{"formula": "aluminum", "sg": "Fm-3m", "case": "iodine interstitial defect, minimum-energy I_Al kick-out configuration, I adjacent to 13 Al, Al host atoms displaced from lattice sites, I delivered from HI with release of H2", "xc": "RPBE on rescaled r²SCAN geometries", "remark": "not checked against measurements; the small cell strains the interstitial, raising its energy", "E_sol (no ZPE) [eV]": 5.87, "solution energy including r2SCAN zero-point energy [eV]": 5.88}